| compound | space group | system | theory | interatomic distance between B and the closest of the oxygen atoms neighboring it or its unrelaxed position [Å] | radial force constant for the shortest B–O contact (counting O atoms neighbouring B or its unrelaxed site) [eV/Å²] | 2nd shortest B–O distance, counting neighbors of B and of its unrelaxed position [Å] | longitudinal force constant between B and the 2nd nearest of the O atoms neighboring it or its starting site [eV/Å²] | 3rd shortest B–O distance, counting neighbors of B and of its unrelaxed position [Å] | k_stretch(B–O) for the 3rd closest O to B among those adjacent to it or to its initial site [eV/Å²] |
|---|---|---|---|---|---|---|---|---|---|
| bixbyite indium oxide | Ia-3 | B_In, In site (C2), charge +3, total moment 1 μB, B relaxed off-centre | hybrid DFT (HSE06) | 1.43 | 15.1 | 1.49 | 9.1 | 1.51 | 6.6 |